{"compound": "rhombohedral Ti3PtTa2", "space_group": "R-3m", "method": "HSE06", "theoretical E_gap [eV]": 0.00}
{"compound": "Ca3SnSe4", "space_group": "P4/mmm", "system": "-0.8% biaxial strain in the (001) plane", "method": "HSE06", "theoretical E_gap [eV]": 0.66}